DFT results

hexagonal BaIr2In9 (space group P6/mmm, no. 191), cadmium substituting for indium (10-fold site), 1-in-18 replacement; DFT (PBEsol); electronic DOS in a window of about ±0.4 eV centered on the Fermi energy: 0.235 states/eV per atom
hexagonal Fe6BSi2 (space group P-62m, no. 189); DFT (PBEsol); Voigt–Reuss–Hill shear modulus: 99.91 GPa; E_Hill: 260.6 GPa; stiffness matrix element C11: 356.0 GPa; stiffness matrix element C12: 185.1 GPa; stiffness matrix element C13: 171.7 GPa; stiffness matrix element C33: 259.7 GPa
MgLa2Pd2 (space group P4/mbm), neutral La vacancy, 30-atom cell, from the pure elements; r2SCAN meta-GGA; formation energy: 3.18 eV
tetragonal SrRuNiSi2 (space group I-4m2, no. 119); DFT (PBEsol) (remark: without LO-TO splitting); highest Γ-point phonon frequency: 401 cm⁻¹
cubic Sr2HfAlO6 (space group Fm-3m, no. 225), calcium substituting for strontium, 1-in-8 replacement; HSE06 hybrid DFT; electronic DOS in a window of about ±0.4 eV centered on the Fermi energy: 0.371 states/eV per atom
SrN6 (space group Fddd), (010) surface, 14.4 Å film; TPSS; E_vac − E_CBM: 1.93 eV
SnAs, (100) slab, t ≈ 8 Å, outermost Sn atoms replaced with Ga; DFT-LDA; work function φ: 4.82 eV
tetragonal Cu2CdSiSe4 (space group I-42m, no. 121), sulfur substituting for selenium, 1-in-16 replacement; DFT (PBEsol); substitution energy: -0.32 eV